Computed values

Calculations on neutral Rh(Ir) (site 1 of 2) in Y₂Ir₄RhB₄ [Fmmm] (33-atom supercell, referenced to the pure elements) with r2SCAN+SOC (remark: doubtful: it includes the strain energy of another functional's geometry) yield a defect formation energy of -0.10 eV. Calculations on a neutral Te-on-Se antisite in a sheet of Pt3TeS4Se (36-atom cell, from the pure elements) with DFT (PBEsol) yield a defect formation energy of 0.30 eV. With TM, we obtain for neutral Va(Si) in Ba₂Au₃Si [Pmm2] (24-atom supercell, referenced to the pure elements) (remark: doubtful: it includes the strain energy of another functional's geometry) a defect formation energy of 0.81 eV. With PET-MAD-S 1.6 (machine-learned potential), we obtain for a neutral Al-on-Cu antisite in TiCuAl [P-6m2] (36-atom cell, from the pure elements) a defect formation energy of -0.37 eV. Calculations on a neutral Mg vacancy in MgLaRh4 [F-43m] (24-atom cell, from the pure elements) with r2SCAN meta-GGA yield a defect formation energy of 1.53 eV. With BEEF-vdW, we obtain for neutral Au(La) (next to 7 Pt) in La₄Pt₃Au [Pmm2] (32-atom supercell, referenced to the pure elements) (remark: doubtful: it includes the strain energy of another functional's geometry) a defect formation energy of 1.30 eV. Calculations on neutral Va(Sn) in PdSnSe₃ [C2/m] (30-atom supercell, referenced to the pure elements) with DFT (PBEsol) (remark: doubtful: it includes the strain energy of another functional's geometry) yield a defect formation energy of 2.57 eV. Calculations on neutral C(N) (site 2 of 4) in Zr₃Nb₅C₄N₄ [P1] (32-atom supercell, referenced to the pure elements) with HSE06 hybrid DFT (remark: doubtful: it includes the strain energy of another functional's geometry) yield a defect formation energy of 1.70 eV. With vdW-DF-cx, we obtain for a neutral C interstitial in LaZnSi [P63/mmc] (36-atom cell, from the pure elements) (remark: doubtful: it includes the strain energy of another functional's geometry) a defect formation energy of 1.20 eV. With N12, we obtain for neutral Hᵢ in Mg₅AgSn₄ [P4/mmm] (40-atom supercell, referenced to the pure elements) (remark: doubtful: it includes the strain energy of another functional's geometry) a defect formation energy of 0.83 eV. With BEEF-vdW, we obtain for neutral Ti(Ru) in Ti₂RuPt₅ [Pbam] (32-atom supercell, referenced to the pure elements) (remark: doubtful: it includes the strain energy of another functional's geometry) a defect formation energy of -0.52 eV. With MACE-MPA-0 (machine-learned potential), we obtain for a neutral N-on-Ga antisite (site 1 of 6) in Ga6N5Sb [Pm] (24-atom cell, from the pure elements) a defect formation energy of 2.05 eV. Calculations on a neutral O vacancy (6-fold site) in KBO2 [R-3c] (48-atom cell, from the pure elements) with HSE06 hybrid DFT yield a defect formation energy of 6.41 eV. Calculations on neutral Pᵢ in TaNb₅AsP₅ [P1] (48-atom supercell, referenced to the pure elements) with MACE-MPA-0 (machine-learned potential) yield a defect formation energy of 2.04 eV. With DFT (PBEsol), we obtain for a neutral Sc-on-Y antisite (site 1 of 2) in Y3Sc2InN6 [P2/m] (24-atom cell, from the pure elements) a defect formation energy of -0.39 eV. Calculations on neutral Va(K) (4-fold site) in K₆Fe₂O₅ [Cm] (26-atom supercell, referenced to the pure elements) with TPSS (remark: doubtful: it includes the strain energy of another functional's geometry) yield a defect formation energy of -1.58 eV.